First-principles data

A Zr atom (bonded to 6 O at 2.06 to 2.34 Å and 1 H at 2.27 Å; bonded to the added H; 2.8 Å into the orthorhombic Hf0.5Zr0.5O2 from the electrode's outer plane that the polarization points away from) at H on O's site (1.2 Å outside the electrode's outer plane that the polarization points away from) in a stack of TiN(111)–orthorhombic Hf₀.₅Zr₀.₅O₂–TiN(111) sandwich structure with its oxygen content raised by 5.6 atoms/nm² was studied in PBEsol ΔSCF on r2SCAN geometries (remark: atoms' shifts narrowly missed their lab check; one small model of the interface; the oxide has a head-to-head domain wall; a final state screened by an electron from the metal, up to 1 eV under the poorly screened one; the oxide's binding energies are probably too high), where its Zr 3d core-level shift relative to the free ZrF₄ molecule (solid BE from E_F, molecular BE from E_vac) equals -9.20 eV. Within PBEsol ΔSCF on r2SCAN geometries, a Zr atom (bonded to 6 O at 2.03 to 2.25 Å and 1 F at 2.09 Å; bonded to the added F; 3.2 Å into the orthorhombic Hf0.5Zr0.5O2 from the electrode's outer plane that the polarization points towards) at interstitial F (2.5 Å into the orthorhombic Hf0.5Zr0.5O2 from the electrode's outer plane that the polarization points towards) in a stack of orthorhombic Hf₀.₅Zr₀.₅O₂ capacitor with W(001) electrodes and 6.0 excess oxygen atoms per nm² (remark: atoms' shifts narrowly missed their lab check; one small model of the interface; the stack has a lower, rebuilt form; includes a wider rearrangement of the stack; a final state screened by an electron from the metal, up to 1 eV under the poorly screened one; the oxide's binding energies are probably too high) is found to have a Zr 3d core-level shift relative to the free ZrF₄ molecule (solid BE from E_F, molecular BE from E_vac) of -9.10 eV. A Zr atom (bonded to 4 O at 1.92 to 2.10 Å, 1 Cl at 2.61 Å and 1 N at 2.87 Å; bonded to the added Cl; 2.8 Å into the monoclinic ZrO2(010) from the electrode's outer plane) at Cl on O's site (2.3 Å into the monoclinic ZrO2(010) from the electrode's outer plane) in a stack of m-ZrO₂(010) with TiN(001) top and bottom electrodes was studied in LAK ΔSCF on r2SCAN geometries (remark: atoms' shifts narrowly missed their lab check; one small model of the interface; the stack has a lower, rebuilt form; includes a wider rearrangement of the stack; the stack's own moments are left out; a final state screened by an electron from the metal, up to 1 eV under the poorly screened one; the oxide's binding energies are probably too high), where its Zr 3d core-level shift relative to the free ZrF₄ molecule (solid BE from E_F, molecular BE from E_vac) equals -9.24 eV.